Calculated properties

Compound & System & Functional & Remark & Base-10 logarithm of the gas permeability of that cell in mol/(m·s·Pa) at 200 °C in the dilute limit & Base-10 logarithm of the gas permeability of that cell in mol/(m·s·Pa) at 400 °C in the dilute limit \\
\hline
amorphous As2Se3 & one NH3 molecule, at one cell's bottleneck, centred 2.41 Å from the nearest atom of the undisturbed glass, closest contact H to Se 2.35 Å & transition-state theory on r²SCAN+rVV10 & not checked against measurements; a learned potential made the glass; a lower path may be missing; uncertain by an order of magnitude or more; a real film may be far more permeable & -20.1 & -18.7 \\